{"formula": "dimer-reconstructed Si0.5Ge0.5(100) bearing OH on Si and H on Ge in all dimers, in an alternating left-right pattern along the row", "case": "S atom (in F4S, which has no bond to the surface; bonded to 4 F) of reacted SF6 (split into F4S (with no bond to the surface) and 2 × F (on Si)), surface coverage 0.82 nm⁻²", "xc": "r2SCAN+rVV10", "remark": "one random arrangement of the alloy; other products may be lower", "distance from S to its nearest bonded F neighbour [Å]": 1.56, "longest S-F bond distance [Å]": 1.75, "Δz above the uppermost heavy atom of the adsorbate-free surface [Å]": 1.6}
{"formula": "clean NiSi(010) slab (Miller indices referred to the Pnma cell with b shortest)", "case": "S atom (bonded to 4 F, and to 2 Si of the surface) of intact adsorbed SF4, surface coverage 0.89 nm⁻²", "xc": "r2SCAN+rVV10", "remark": "the thin slab distorts; the surface is metastable, as it has a lower form; at best metastable, as a reacted form is lower", "distance from S to its nearest bonded F neighbour [Å]": 1.63, "longest S-F bond distance [Å]": 1.87, "min. S-Si bond length (to surface) [Å]": 2.43, "maximum bond length r_max(S–Si_surf) [Å]": 2.48, "Δz above the uppermost heavy atom of the adsorbate-free surface [Å]": 1.8}